First-principles data

[DFT-PBEsol] CdCl2 (cadmium dichloride), isolated sheet: CBM effective mass = 0.45 mₑ
[DFT-PBE] SnPbO2, isolated sheet, +1% uniaxial strain in its plane, at right angles to a shortest lattice vector: CBM effective mass = 0.50 mₑ
[DFT-PBE] TiBr4 (titanium(IV) bromide) (space group C2/c, monoclinic), +2.4% biaxial strain in the (001) plane: CBM effective mass = 3.55 mₑ
[GLLB-SC] Na3AlP2 (space group C2/c), -3% biaxial strain in the (001) plane: CBM effective mass = 0.56 mₑ
[DFT-PBE] ZnHgSiTe4 (space group I-4, tetragonal): CBM effective mass = 0.13 mₑ
[DFT-PBEsol] CaCdF4 (space group P4/mmm): CBM effective mass = 0.50 mₑ
[PBE+D3(BJ)] CdSnO2 (space group P4mm, tetragonal), at 4.5 GPa (remark: doubtful: the gap is so narrow that the bands may be inverted): CBM effective mass = 0.35 mₑ
[DFT-PBEsol] anti-Ruddlesden-Popper Ca4Sb2O (space group I4/mmm), +0.8% biaxial strain in the (001) plane: CBM effective mass = 0.21 mₑ
[DFT-PBE] Ge2N2O (space group Cmc21, orthorhombic): CBM effective mass = 0.32 mₑ
[DFT-PBE] TaAlCl8 (space group P2, monoclinic) (remark: doubtful): CBM effective mass = 4.19 mₑ
[mBJ] ordered PbS0.375Se0.625 (space group Pm, monoclinic) (remark: doubtful): CBM effective mass = 0.21 mₑ
[r2SCAN+rVV10] GaB4N5 (space group R3m), +2% biaxial strain in the (10-10) plane: CBM effective mass = 0.50 mₑ
[PW91] NaSbBr4, isolated sheet, on the lattice of AgSbBr4: CBM effective mass = 0.45 mₑ
[mBJ] Zr2LaKO6 (space group Pmm2, orthorhombic): CBM effective mass = 3.99 mₑ
[DFT-PBEsol] Al2GaScN4 (space group Cm, monoclinic), -4.5% uniaxial strain along [010]: CBM effective mass = 0.30 mₑ
[DFT-PBE] ScSbTe3, isolated sheet: CBM effective mass = 0.28 mₑ
[DFT-r2SCAN] HfLi2TeO6 (space group R3, rhombohedral): CBM effective mass = 0.77 mₑ
[DFT (LDA)] SnSi11 (space group Cm, monoclinic), -2.25% uniaxial strain along [001] (remark: doubtful): CBM effective mass = 0.26 mₑ
[PW91] Cd3PbSe4 (space group Cm, monoclinic), -1.2% biaxial strain in the (100) plane (remark: doubtful: the k-points may have missed a band edge, or a crossing of bands): CBM effective mass = 0.31 mₑ
[PW91] CdSiCS (space group P3m1, trigonal), -1.5% uniaxial strain along [0001]: CBM effective mass = 0.32 mₑ
[PBE+U] MgNi2O3 (space group P-3m1), -3% biaxial strain in the (0001) plane (remark: doubtful): CBM effective mass = 0.33 mₑ
[DFT-PBEsol] Nb2TaAsO10 (space group Pm, monoclinic), at 8 GPa: CBM effective mass = 0.78 mₑ
[DFT-r2SCAN] InSc2YN4 (space group I4/mmm, tetragonal): CBM effective mass = 0.36 mₑ
[DFT-PBE] ZnAl6SnN8 (space group Pm), -3% uniaxial strain along [010]: CBM effective mass = 0.27 mₑ
[DFT-PBEsol] AgP2 (space group P21/c), +1% biaxial strain in the (001) plane (remark: doubtful): CBM effective mass = 0.38 mₑ
[LDA+SOC] BiLiBr4, isolated sheet, +0.5% biaxial strain in its plane: CBM effective mass = 0.48 mₑ
[DFT-PBE] Zn3PbTe4 (space group P3m1, trigonal): CBM effective mass = 0.54 mₑ
[DFT-PBEsol] TiHfSr2O6 (space group P4/mbm, tetragonal) (remark: doubtful): CBM effective mass = 0.62 mₑ
[DFT (LDA)] GeSi5N8 (space group I-4): CBM effective mass = 0.66 mₑ
[r2SCAN+D3(BJ)] NbAlLu4O10 (space group Cc, monoclinic), +4.5% biaxial strain in the (001) plane, other dimensions held: CBM effective mass = 0.51 mₑ
[DFT-PBE] Mg8S4Te3Se (space group P3m1, trigonal): CBM effective mass = 0.24 mₑ
[DFT-PBEsol] ordered Ga0.8In0.2N (space group R-3m, rhombohedral), -1% biaxial strain in the (0001) plane: CBM effective mass = 0.23 mₑ